Au2CoSn [Fm-3m] | DFT-PBEsol (remark: not the ground state; doubtful) | magnetic moment per atom 0.36 μB/atom
NbCoNiAl [P-43m] | WC (remark: doubtful) | magnetic moment per atom 0.29 μB/atom